formula  system  theory  remark  orders of magnitude by which uptake on Mo(110) is faster than on Si₃N₄ at 250 °C  orders of magnitude by which uptake on Mo(110) is faster than on Si₃N₄ at 400 °C  orders of magnitude by which uptake on Mo(110) is faster than on Si₃N₄ at 550 °C
bare Mo(110) versus amorphous Si3N4 with 4.3 NH2 and 4.3 NH per nm²  initial uptake of MoCl5 after the inhibitor pyrrole (100 Pa; a layer with a one-molecule gap in each cell wherever it stays), precursor at 10 Pa  transition-state theory on optB88-vdW//r2SCAN+rVV10 (no better than guessing on published processes)  r2SCAN+rVV10 missed its lab check on sticking probabilities; first steps on ideal surfaces, not a film's selectivity; one patch of a glass that a learned potential made; the slab has a lower form; this approach missed its lab check on selectivity; uptake on Mo(110) is rough; uptake on Si3N4 is rough  0.0  0.0  0.3